ωB97M-V without VV10//ωB97X-D3(BJ) predicts that gaseous As(OH)2 (name: dihydroxoarsenic) has a μ of 2.00 D.
RPA@PBEsol//r2SCAN+rVV10 gives CH$_4$ adsorbate on a bare m-ZrO$_2$($\bar{1}$11) slab (coverage 0.75 per nm², intact) (remark: not checked against measurements) a ΔE$_{ads}$ (negative means binding) of -0.20 eV.
CCSD(T)//ωB97X-D3(BJ) gives the gas-phase dissociative ionization e⁻ + iPr-fmd → (CH3)2CHNCNCH(CH3)2⁺ + H + 2 e⁻ (parent molecule: the neutral radical of the N,N'-diisopropylformamidinato ligand) (remark: not checked against measurements) a thermochemical onset at 0 K of 9.88 eV.
PBE0-D3(BJ)//ωB97X-D3(BJ) predicts that the gas-phase dissociation Hdmamp → CH3C(CH2)(CH3)OH + NMe2 (parent molecule: 1-dimethylamino-2-methyl-2-propanol) (remark: not checked against measurements) has a 0 K bond dissociation energy of 3.20 eV.
PBE0-D3(BJ)//ωB97X-D3(BJ) gives the protolytic cleavage of a ligand from Al(CH3)2Cl by (CH3)2NNH2 yielding Al(CH3N(CH3)NH)(CH3)2 and HCl in the gas phase an enthalpy of reaction at 298 K of 69.7 kJ/mol.
LC-ωPBE-D3(BJ)/SMD//B3LYP-D4 gives the aqueous oxidation of the Si-H bond of Si(GeH3)(SiH3)(OH)-H (a cluster model of SiGe) by peracetic acid (3 further explicit waters, etchant at 1 mol/L, multistep oxidation) (remark: this method missed its lab check; the change with temperature is unreliable) a log10(k$_{Eyring}$/s⁻¹) per bond at 80 °C with 1 mol/L etchant of -6.0.
r2SCAN+rVV10 predicts that the reaction Hf(NEtMe)4 → C12H31HfN4* + H* (by C-H scission; Hf(NEtMe)4 = tetrakis(ethylmethylamido)hafnium) on bare Pt(111) (1.07 nm² cell) (remark: not checked against measurements; its electronic state is in doubt) has a ΔE$_r$ for forming the adsorbed products from the non-interacting reactants, with the surface annealed of -4.30 eV.
ωB97X-D3(BJ) gives the gas-phase reaction SiCl(CH3)3 + Si(OCH3)(OSiH3)3 → Si(CH3)3(OSi(OSiH3)3) + CH3Cl (second reactant: a molecular model of a methoxy group; surface modeled: silica) a 298 K reaction entropy at 1 bar of -31.3 J/(mol K) and a ZPE contribution to the enthalpy of reaction of -1.9 kJ/mol.
one-shot HSE06 on r2SCAN+rVV10 orbitals and geometries predicts that a free-standing (110) film of 8 cation layers cut from monoclinic (P21/c) HfO2 (with 1 H2O taken up on each face per 38 Å² cell) (remark: this method missed its lab check; sensitive to the arrangement of H; the k-mesh can miss a band edge) has an ionization energy (IE) from the bulk VBM to the mean vacuum level of the two faces of 7.66 eV.
HSE06 ΔSCF on r2SCAN geometries gives a Zn atom (neighbours O at 2.02, 2.05, 2.06, 2.07 and 2.10 Å; nearest metal Zn at 2.78 Å) in a-InGaZnO$_4$ cooled at a rate of 3 × 10¹² K/s (defect-free, quenched sample 3) (remark: not checked against measurements; a learned potential made the glass) a zinc 2p core-level binding energy minus its mean value in the film without defects of -0.19 eV.
HSE06 predicts that the H-vacancy pair (H$_\text{i}$–V$_\text{C}$) in 3C-carborundum (F$\bar{4}$3m) (3C polytype, charge 0, spin 1/2, about C2v symmetry, nucleus: Si with 4 C at 1.89 Å, 3.01 Å from the atom with the most spin, mean of 2 alike) has a net spin within the atom's Voronoi cell of 0.017 electrons, a s-orbital spin population in the atom's PAW sphere of 0.003 electrons, an integrated p spin density inside the atomic PAW sphere of 0.005 electrons and a d-projected spin magnetization within the atom's PAW sphere of 0.003 electrons.
rev-vdW-DF2 gives fluorine transfer from adsorbed SiF$_4$ to the Si-terminated (10$\bar{1}$1) surface of hexagonal MoSi$_2$ to form adsorbed SiF$_3$ (remark: this method missed its lab check) an activation energy from the adsorbed reactant of 0.97 eV and a transition-state energy referenced to the vapour-phase reactant of 0.75 eV.
detailed balance with unit sticking on RPBE//rev-vdW-DF2 gives MoO$_2$Cl on the (110) surface of molybdenum (remark: the same calculation in rev-vdW-DF2 missed its lab check on binding energies; some starts fell apart, so it may be short-lived) a lg(k$_{des}$/s⁻¹) at T = 200 °C of -20.7, a lg(k$_{des}$/s⁻¹) at T = 300 °C of -13.8 and a lg(k$_{des}$/s⁻¹) at T = 400 °C of -9.0.
PBEsol ΔSCF on r2SCAN+rVV10 geometries gives a surface Co atom (bonded to H and 9 Co; level with the adsorbate-free surface's top heavy atom; one of 2 alike) beside reacted PhSH (split into C6H5S (on Co) and H (on Co)) on clean Co(0001) (coverage 1.19 per nm²) (remark: its lab check passed, but had no case like this; its calibration, in a metal, may not carry over; other products may be lower; about the mean of a spin-split line) a Co 2p3/2 core-electron binding energy (CEBE) from E$_F$ on a scale anchored to one measured line of 778.23 eV.
ωB97M-V//r2SCAN+rVV10 predicts that WF6 adsorbed on amorphous Si$_3$N$_4$ surface with 4.3 NH$_2$ nm⁻² and 4.3 NH nm⁻² (1.16 nm² cell) (remark: not checked against measurements; one patch of a glass that a learned potential made; the adsorbed molecule has a nearly broken bond; the slab has a lower form) has a molecular adsorption energy (negative if bound) of -1.33 eV.
r2SCAN molecular dynamics gives a lattice Si atom given an initial recoil energy in cubic SiGe (F$\bar{4}$3m) (bonded to 4 Ge, 144-atom cell at 0 K, kicked along [-1 -0.72 0.65], 11° from pointing at a bonded neighbour, on a line that passes 0.5 Å from the Ge atom 2.4 Å ahead, one trajectory after a recoil of 20.6 eV) a PKA kinetic energy at t = 36.88 fs of 2.15 eV, a PKA kinetic energy at t = 56.29 fs of 1.74 eV, a PKA kinetic energy at t = 82.65 fs of 1.28 eV, a PKA kinetic energy at t = 123.21 fs of 1.88 eV, a PKA kinetic energy at t = 186.91 fs of 0.30 eV and a PKA kinetic energy at t = 279.3 fs of 0.45 eV.
r2SCAN+rVV10//rev-vdW-DF2 gives the decomposition of surface-bound COOH to surface-bound CO$_2$ and hydrogen adatom on Rh(111) (remark: not checked against measurements; the slab's lower magnetic state isn't used) a reaction energy relative to isolated adsorbed species, without coadsorbate interactions of 0.21 eV.
r²SCAN predicts that H_i at the 90° As-core Shockley partial in cubic gallium monoarsenide (F$\bar{4}$3m) (Burgers vector 1/6⟨112⟩, line along ⟨110⟩, glide plane (111), core structure: glide set, with the double-period reconstruction, one defect per 16.0 Å of line) has a nearest-neighbor distance of H in bulk, q = +1 of 1.54 Å and a Löwdin atomic charge on H in the bulk (q = +1) of -0.03 e.
HSE06-D3//r2SCAN+rVV10 predicts that InMe3 adsorbed on GaN(0001), with NH2 on three in four of the top Ga atoms and NH3 on the rest (coverage 0.95 per nm², intact) (remark: not checked against measurements; the slab has an unscreened polarization field) has a ΔE$_{ads}$ (negative means binding) of -0.90 eV.
HSE06 on r2SCAN geometries predicts that a Ga atom (bonded to 4 O at 1.80 to 1.91 Å) in In-Ga-O in the amorphous phase (In:Ga at. ratio 3:1) (defect-free, quenched sample 2) (remark: such values missed their lab check; a learned potential made the glass) has a ⁷¹Ga QCC (C_Q) of 14.5 MHz.
one-shot HSE06 on r2SCAN+rVV10 orbitals and geometries gives a Pca2_1 Hf$_{0.5}$Zr$_{0.5}$O$_2$ (111) slab in vacuum (2 cation layers) (polar axis c, Hf and Zr in alternate planes, with 4 × (O replaced by 2 F) on each face per 45 Å² cell) (remark: not checked against measurements; includes the effect of the field from its faces' net charge; it may have no barrier to the lower form; only metastable) a surface excess energy per unit area, averaged over the top and bottom surfaces and referenced to the crystal and free HF and H$_2$O at 0 K of -0.673 J m-2, a total energy referenced to the monoclinic (P21/c) bulk crystal and isolated HF and H$_2$O at T = 0 K of -410.6 meV per cation and a ΔE$_{rxn}$ per O exchanged for 2 F (clean-slab reference, HF consumed, H$_2$O formed, negative if favored) of -1.319 eV.
PBE0-D3(BJ)//ωB97X-D3(BJ) gives the gas-phase dissociative electron attachment e⁻ + WO(OMe) → W(OMe) + O⁻ (remark: not checked against measurements; a ground state's spin is unsure) a thermochemical onset at 0 K of 6.39 eV.
HSE06 gives a substitutional Pt impurity (PtSi) in diamond cubic elemental silicon (Fd$\bar{3}$m) (in its lowest form at each charge) (remark: the spin is unsure) a change in defect formation energy at -1.5% volumetric strain under hydrostatic deformation, charge state -1, Fermi level at the VBM of -19 meV, a change in defect formation energy at +1.5% volumetric strain under hydrostatic deformation, charge state -1, Fermi level at the VBM of 16 meV, a formation energy relative to the unstrained crystal at +2% biaxial strain in the (001) plane, most stable orientation, defect charge -1, Fermi energy at the valence band edge of -385 meV, a change in defect formation energy at -1% strain under uniaxial stress along [110] for charge state -1, most favorable orientation, Fermi level at the VBM of -148 meV and a change in defect formation energy at +1% strain under uniaxial stress along [110] for charge state -1, most favorable orientation, Fermi level at the VBM of -136 meV.
PBEsol gives a random distribution of Si on the W sublattice of cubic wolfram (Im$\bar{3}$m) (6.0 per 100 lattice sites) a root mean square deviation (RMSD) of atomic positions from the lattice sites of 0.02 Å and a largest principal strain against the perfect crystal at equal volume (in any cell, uncertain by up to 2 points) of 0.1 %.
PBEsol + Boltzmann transport with a constant mean free path predicts that parkerite-type Pd$_3$Bi$_2$Se$_2$ (r2SCAN structure, axes c < b < a) (remark: the same calculation in r2SCAN missed its lab check; the mean Hall coefficient's sign depends on the scattering that is assumed) has an ordinary Hall coefficient R$_0$ in the weak-field limit at 295 K, averaged over directions (negative for electron-like carriers) of -1.53 ×10⁻¹⁰ m³/C.
r²SCAN gives W5Si3 (I4/mcm) (r2SCAN structure) an areal ballistic conductance for transport normal to the (001) plane of 0.428 ×10¹⁵ S/m², an areal ballistic conductance for transport normal to the (100) plane of 0.495 ×10¹⁵ S/m², an areal ballistic conductance for transport normal to the (110) plane of 0.474 ×10¹⁵ S/m², an areal ballistic conductance for transport normal to the (101) plane of 0.456 ×10¹⁵ S/m² and an areal ballistic conductance for transport normal to the (111) plane of 0.464 ×10¹⁵ S/m².
transition-state theory on optB88-vdW//r2SCAN+rVV10 (no better than guessing on published processes) predicts that the initial uptake of tricarbonyl(trimethylenemethane)ruthenium after the inhibitor 1,3-dimethylimidazol-2-ylidene (100 Pa; a layer with a one-molecule gap in each cell wherever it stays) on bare Ru(0001) versus methylated amorphous SiO$_2$ (a model of SiOCH), with 2.8 Si-CH$_3$ and 1.4 OH per nm² (precursor at 10 Pa) (remark: r2SCAN+rVV10 missed its lab check on sticking probabilities; first steps on ideal surfaces, not a film's selectivity; one patch of a glass that a learned potential made; the limits are for a further step that takes 1 s or no time; the slab may have a lower form; this approach missed its lab check on selectivity; uptake on Ru(0001) is rough; uptake on SiOCH may be too low) has a log10 uptake-rate ratio, Ru(0001) over SiOCH, at 250 °C (lower bound) of 0.3, a log10 uptake-rate ratio, Ru(0001) over SiOCH, at 350 °C (lower bound) of 0.2, an upper bound on log10 of the uptake-rate ratio, Ru(0001) to SiOCH, at 250 °C of 2.0 and an upper bound on log10 of the uptake-rate ratio, Ru(0001) to SiOCH, at 350 °C of 3.7.
r2SCAN+rVV10 gives a surface Al atom (bonded to 6 Ni and 4 Al, and to O of the adsorbate; level with the adsorbate-free surface's top heavy atom; one of 2 alike) beside intact adsorbed acetone on bare (110) face of NiAl (coverage 1.08 per nm²) a minimum bond distance r$_{min}$(Al–Ni) of 2.44 Å, a max. Al-Ni bond distance of 2.76 Å, a min. Al-Al bond distance of 2.79 Å, a largest bonded Al–Al distance of 2.96 Å and an Al(surface)-O(adsorbate) bond distance of 1.92 Å.
transition-state theory on optB88-vdW//r2SCAN+rVV10 gives H2 adsorbed on a full inhibitor layer of CF3COOH (bound by CF3COOH + OH* → C2O2F3* + H2O; 0.7 per nm²) on methylated a-SiO$_2$ slab modeling SiOCH, bearing 2.8 Si-CH$_3$ groups and 1.4 OH groups per nm² (1.45 nm² cell) (remark: r2SCAN+rVV10 missed its lab check on layers' densities and losses; one patch of a glass that a learned potential made; the slab may have a lower form) an Arrhenius parameter E$_a$ of molecular desorption at 250 °C of 0.05 eV, a log10(k$_{des}$/s⁻¹) for molecular desorption at 150 °C of 11.4, a log10(k$_{des}$/s⁻¹) for molecular desorption at 250 °C of 11.5, a log10(k$_{des}$/s⁻¹) for molecular desorption at 350 °C of 11.6 and a log10(k$_{des}$/s⁻¹) for molecular desorption at 450 °C of 11.6.
scalar-relativistic CCSD(T) predicts that an isolated pair of neutral He and Mg atoms (lowest electronic state found, classical scattering by the repulsive part of the potential, by centre-of-mass energy) (remark: not checked against measurements) has a transport cross section at 100 eV of 1.08 Å², a transport cross section at 300 eV of 0.407 Å², a transport cross section at 1000 eV of 0.122 Å² and a transport cross section at 3000 eV of 0.0347 Å².
transition-state theory on r2SCAN+rVV10 gives the reaction C4H12NSi* + H2O → C4H13NOSi + H* at a full inhibitor layer of bis(dimethylamino)dimethylsilane (bound by SiMe2(NMe2)2 → SiC4H12N* + C2H6N*; 1.1 per nm²) on bare TiN(100) (1.78 nm² cell, gas at 10 Pa) (remark: this method missed its lab check on layers' densities and losses; from a constrained structure, not a true saddle; its electronic state is in doubt; with estimated vibrations) a decadic logarithm of the reaction probability per incident molecule at 250 °C of -19.4.
r2SCAN+rVV10 gives the reaction Ru(EtCp)2 → C14H17Ru* + H* (by C-H scission; Ru(EtCp)2 = bis(ethylcyclopentadienyl)ruthenium) at a full inhibitor layer of 1,2,4-triazole (bound by triazole → C2H3N3*; 3.8 per nm²), less one molecule per cell, on clean Ru(0001) (1.57 nm² cell) (remark: not checked against measurements) a transition-state energy relative to the separated reactants of -0.62 eV, an energy barrier with respect to the adsorbed state of 0.46 eV, a change in transition-state energy due to the inhibitor (inhibited − uninhibited, most favorable site on each) of 1.68 eV and a reaction energy from the separated reactants to the adsorbed products of -1.42 eV.